DFT results

BEEF-vdW predicts that In4Cu4BiSb3 in P-43m (remark: doubtful: it includes the strain energy of another functional's geometry) has an energy of mixing ΔE_mix (reference states: InCuSb and InCuBi, both in space group F-43m) of 1.018 meV/atom.